{"formula": "α-cristobalite SiO2(101) with 4.9 single silanols per nm²", "case": "reaction O-SiH(NMe2)2* + H2O2 → O-Si(NMe2)2(OH)* + H2O (oxidant's insertion; following O-H* + SiH(NMe2)3 → O-SiH(NMe2)2* + HNMe2; the grafted Si is bonded to one O of the surface), 1.63 nm² cell", "xc": "r²SCAN+rVV10", "remark": "not checked against measurements", "ΔE_ads before reaction (negative if bound) [eV]": -0.76, "energy of reaction between isolated reactants and isolated products [eV]": -4.67, "energy of the separated products relative to the separated reactants, at the best site found [eV]": -4.76, "reaction energy excluding product desorption (separated reactants to adsorbed products) [eV]": -5.39, "desorption energy of the gaseous product [eV]": 0.72}
{"formula": "mono-F-terminated Si(111), one F per top-layer Si", "case": "etch step F2(g) → F (on a further Si) + F (on its neighbour Si and a further Si), with the surface's Si-Si parted (the first reaction of F2 near the Si-Si back bond of (*Si)3SiF), cell area 1.15 nm²", "xc": "HSE06-D3(BJ)//r²SCAN+rVV10", "remark": "not checked against measurements", "adsorption energy of the reactant in the initial state, negative when bound [eV]": -0.04, "reaction energy relative to the separated reactants [eV]": -5.32}